rhombohedral ordered ZrNCl0.5Br0.5 [R3m]
functional: SevenNet-l3i5+D3(BJ) (machine-learned potential)
lowest zone-center optical phonon frequency (negative if imaginary): 86.29 cm⁻¹

beta-MoGe2 [I4/mmm], (110) surface, 4.7 Å film
functional: PBEsol
DOS near EF (about ±0.2 eV): 1.036 states/eV per atom